Computed values

Calculations on a neutral vacant Sc site (Va_Sc) (site 2 of 2) in YSc3Al2N6 (space group P2/m) (24-atom host supercell) with HISS (remark: doubtful) yield a net μ_spin per cell of 3 Bohr magnetons.

Calculations on the (110) surface of HfAu5 (space group C2/m) (14.4 Å film) with DFT (PBEsol) yield a surface energy per unit area of 1.49 J/m².

With EAM (force field), we obtain for Co2PdNi4 (space group R3m) (remark: without LO-TO splitting) a highest phonon wavenumber at q = 0 (without LO–TO splitting) of 308 1/cm.

Calculations on a Pb5SSe3Te(010) slab (space group Cm) (film thickness 8.7 Å) with r2SCAN meta-GGA yield an electron affinity (EA) of 3.38 eV.

Calculations on a neutral vacant Al site (Va_Al) in Ga2AlN2P (space group Imm2) (30-atom host supercell) with r2SCAN meta-GGA yield a net μ_spin per cell of 1 Bohr magnetons and a highest spin magnetic moment among all atomic sites of 0.297 Bohr magnetons.

With DFT (PBEsol), we obtain for the (11-20) surface of Rb2K2CdP2 (space group R-3m) (8.7 Å film) an E_vac − E_VBM of 2.78 eV.

Calculations on a neutral F interstitial in Ba3ZrTi2O9 (space group P-3m1) (30-atom cell) with HSE06 hybrid DFT yield a calculated largest gap near E_F of 2.374 eV, a net μ_spin per cell of 1 Bohr magnetons and a highest spin magnetic moment among all atomic sites of 0.220 Bohr magnetons.

With PBEsol+DMFT, we obtain for Co2Pt2PdNi (space group P4mm) a largest persistent d-electron local moment in the paramagnet of 1.578 Bohr magnetons and a largest equal-time local magnetic moment of any d shell of 1.892 Bohr magnetons.

Calculations on N substituting for O in a sheet of CdSn2O2Br2 (16.7% N) with r2SCAN meta-GGA (remark: doubtful) yield an E_vac − E_VBM of 5.91 eV.

With HSE06+D3, we obtain for a sheet of In3SeF7 (space group P3m1) (2 layers) (remark: doubtful) an electron affinity (EA) of 4.09 eV.

Calculations on a Fr2VOF5(100) slab (space group I4mm) (film thickness 6.3 Å) with r2SCAN meta-GGA yield an electron affinity (EA) of 4.38 eV.

Calculations on a La2Fe2Al2C(010) slab (space group C2/m) (film thickness 4.2 Å) with BEEF-vdW yield a WF of 3.51 eV.

Calculations on an Y5NiAu4(101) slab (space group P4/mmm) (film thickness 6.9 Å) with HSE06 hybrid DFT yield a calculated VBM–CBM gap of 0.00 eV.

With HSE06 hybrid DFT, we obtain for a Cr2NiB2(010) slab (space group Immm) (film thickness 10.8 Å) a WF of 5.37 eV.

Calculations on an atomically thin sheet of MnSeTe (space group P3m1) (2 ML) with HSE06 hybrid DFT yield an average DOS within approximately ±0.2 eV of the Fermi level of 0.350 states/eV per atom, a DOS spin polarization near E_F of 76.38 % and a highest spin magnetic moment among all atomic sites of 3.942 Bohr magnetons.

With HSE06 hybrid DFT, we obtain for the (110) surface of TiTaW2 (space group F-43m) (11.2 Å film) a calculated VBM–CBM gap of 0.00 eV.

Calculations on CaMg2Cu2 (space group I4/mmm) with r2SCAN+D3(BJ)-ATM yield an average DOS within approximately ±0.2 eV of the Fermi level of 0.448 states/eV per atom.

Calculations on I on the Te site (I_Te) in Hf5Te4 (space group I4/m) (1 out of 12) with r2SCAN meta-GGA yield a substitutional energy of 1.06 eV.

Calculations on Li on the Hg site (Li_Hg) in CdHgZn2Se4 (space group Pmm2) (1 out of 4) with r2SCAN meta-GGA yield a substitutional energy of -1.09 eV.

Calculations on LiLuS2 (space group I41/amd) with optB88-vdW yield a second-order elastic constant C44 of 38.10 GPa, a Poisson's ratio (Voigt–Reuss–Hill average) of 0.205, a polycrystalline P-wave velocity of 4.786 km s⁻¹, a polycrystalline shear wave velocity of 2.916 km s⁻¹ and a Debye temperature from elastic constants of 356.3 K.

With r2SCAN meta-GGA, we obtain for NbPdSi (space group Pnma) a cell volume per atom of 15.1 Å³ per atom.

Calculations on V2GaC (space group P63/mmc) with r2SCAN meta-GGA yield a lattice constant a of 2.917 Å and a unit cell dimension c of 12.79 Å. Experiment gives it a = 2.93, c = 12.84 Å (MAX phase).

With r2SCAN+D3(BJ), we obtain for a sheet of TiSbSe4 (space group C2/m) (1 layer) (remark: doubtful) a WF of 5.66 eV.

With DFT (PBEsol), we obtain for Ti on the Zr site (Ti_Zr) in Zr4Ru7Si6 (space group Im-3m) (1 out of 8) a substitutional energy of 0.58 eV.